With DFT-r2SCAN, we obtain for LiTa2Ru3 (P4/mmm, #123) a size of the Ta NMR quadrupolar coupling CQ of 541 MHz and a highest pure quadrupole resonance frequency of tantalum of 116 MHz.

Calculations on TiZn2 (Fd-3m) with DFT-r2SCAN yield a spontaneous magnetization of 0.35 T and a spin polarization P at the Fermi energy of 23 %.

Calculations on K3La3PuO8 (R-3m) with DFT-r2SCAN yield a conduction-band effective mass of 9.10 m₀.

Calculations on Ba2CrO5 (I4mm) with DFT-r2SCAN yield a shortest Cr–O distance of 1.63 angstrom and a shortest Ba–O distance of 2.69 angstrom.

With DFT-r2SCAN, we obtain for NbPdSn (P63/mmc) a lightness in the CIE L*a*b* color space of 73, a CIELAB a* of -1, a CIELAB yellow-blue coordinate b* of -1 and a C* (CIELAB color) of 2.

With r²SCAN+rVV10, we obtain for RbCd3Cl7 (C2/m, #12) an E_form of -1.55 eV atom⁻¹.

With DFT-r2SCAN, we obtain for ZrRh4Zn3 (P4/mmm, #123) an atomic volume of 14.3 A^3/atom.

With r²SCAN+rVV10, we obtain for Sn2PoS6 (P-31m, #162) a Sn 5s orbital occupancy per atom of 1.2, a band center ε_5s − E_VBM of occupied Sn states of -7.91 eV, a Sn 5p orbital occupancy per atom of 2.0, a Po 6p orbital occupancy per atom of 2.8, a S 3p orbital occupancy per atom of 4.6 and a band center ε_3p − E_VBM of occupied S states of -2.26 eV.

With DFT-r2SCAN, we obtain for CoNi2Cu (R-3m) an average net Bader charge per Co atom of 0.14 e, an average net Bader charge per Ni atom of -0.07 e and an average net Bader charge per Cu atom of 0.01 e.

With DFT-r2SCAN, we obtain for MgPd8Te2 (C2/m, #12) a Pd 4d PDOS at EF (states/eV/Pd atom) of 0.31, a Te 5s PDOS at EF (states/eV/Te atom) of 0.047 and a Te 5p PDOS at EF (states/eV/Te atom) of 0.47.

Calculations on SrPdAl (P4/nmm) with DFT-r2SCAN yield a spectral reflectance R(λ) at 450 nm of 51 %, a spectral reflectance R(λ) at 550 nm of 71 %, a spectral reflectance R(λ) at 633 nm of 74 % and a spectral reflectance R(λ) at 650 nm of 73 %.

With r²SCAN+rVV10, we obtain for NaPbYBr6 (P-31c, #163) a conduction-band effective mass parallel to the ab plane of 1.2 m₀ and an electron m* (∥ c) of 0.78 m₀.